Computed values

AgCl4Na3 [I4/mmm, no. 139]
functional: DFT-r2SCAN
shortest Ag–Cl distance: 2.79 Å
shortest Na–Cl distance: 2.79 Å